When the sulfur vacancy with an added fluorine atom near the interface of amorphous HfO2 deposited on monolayer WS2 (located in the single layer of WS2, 1.5 Å off interface #1) is calculated with HISS (remark: one site in one model; a metastable level in HSE06; the same calculation in HSE06 missed its lab check), the trap energy above the valence band of 1L WS2, 0/-1 transition is 1.94 eV.